1. zinc-blende ZnSe, (110) surface plane, film thickness 17.9 Å: HSEsol calculated band gap 2.63 eV [experimental value: bulk ZnSe (F-43m): band gap = 2.7 eV (bulk)]
2. ordered Mg0.25Cd0.25Zn0.5O [Amm2, #38]: PBE+D3(BJ) calculated band gap 0.76 eV
3. 3R-MoS2 [R3m]: HSE06@PBE calculated band gap 1.24 eV
4. GeSiCSn [R3m, #160], (11-20) surface plane, film thickness 3.7 Å: PBE calculated band gap 0.85 eV
5. MgScGe2 [Amm2, #38], (010) surface plane, film thickness 8.1 Å: PBE calculated band gap 0.00 eV
6. sphalerite (zinc sulfide): PBEsol+D3 calculated band gap 2.45 eV [experimental value: band gap = 3.54 eV (zincblende, 300 K, direct)]
7. alpha-beryllium bromide: HSE06 calculated band gap 6.47 eV
8. Sr4H4Br3Cl [I4mm, #107]: HSE06@PBE calculated band gap 5.11 eV
9. W2Si3Ge [Amm2], (010) surface, 6.9 Å film: PW91 calculated band gap 0.00 eV
10. Ca4Bi2O [I4/mmm, #139]: revTPSS calculated band gap 0.82 eV
11. TaVC [P3m1, #156], (11-20) surface plane, film thickness 7.6 Å: PW91 calculated band gap 0.00 eV
12. ZrSSe [P3m1, #156], freestanding sheet, thickness of 4 layers: HSE06@PBE calculated band gap 1.32 eV [experimental value: ZrSSe (P-3m1): band gap = 1.46 eV (single crystal, n-type, approximate)]
13. MgO [Fm-3m], (001) surface, 10.6 Å film: HSE06 calculated band gap 4.94 eV [experimental value: bulk MgO (magnesia, Fm-3m): band gap = 7.8 eV]
14. CePrH6 [P4/mmm, #123]: r²SCAN calculated band gap 0.00 eV
15. ordered In0.5Ga0.5Se [R3m, #160]: HSE06@PBE calculated band gap 0.95 eV
16. HfGa [P-6m2, #187], (11-20) surface plane, film thickness 10.9 Å: PBE calculated band gap 0.00 eV
17. GeSiO4 [P21212], (010) surface, 7.0 Å film: HSE06 calculated band gap 4.47 eV
18. ordered Si0.5Ge0.5 [R-3m, #166], (11-20) surface plane, H-passivated thin film, t = 5.9 Å: HSE06@PBE calculated band gap 2.13 eV [experimental value: Si0.5Ge0.5 (alloy, amorphous): optical gap = 1.45 eV (film, hydrogenated a-Si,Ge:H, about 50 at.% Ge, glow discharge, Tauc plot)]
19. ordered In0.4Ga0.2Al0.4Sb [Imm2, #44], (100) surface plane, film thickness 9.1 Å: LDA calculated band gap 0.81 eV
20. ordered Ga0.5Al0.5P0.75As0.25 [Cm, #8]: PBE0 calculated band gap 2.81 eV
21. TlIn2SbS4 [I-42m, #121]: HSE06@PBE calculated band gap 1.37 eV
22. ferroelectric orthorhombic zirconia, (100) surface plane, film thickness 10.6 Å: PBE calculated band gap 3.77 eV [experimental value: ZrO2 (phase not stated): band gap = 5.8 eV (gate oxide)]
23. ordered Al0.5Ga0.5As [P3m1, #156], (11-20) surface plane, film thickness 12.0 Å: HSE06@PBE calculated band gap 1.76 eV
24. titanium orthosilicate [Pmn21, #31]: HSEsol calculated band gap 3.13 eV